| Compound | Space group | Theory | Lowest zone-center optical phonon frequency (negative if imaginary) [cm^-1] |
|---|---|---|---|
| Al$_{5}$Cu$_{2}$NiRh$_{2}$ | Cm | SevenNet-l3i5 (machine-learned potential) | 100.5 |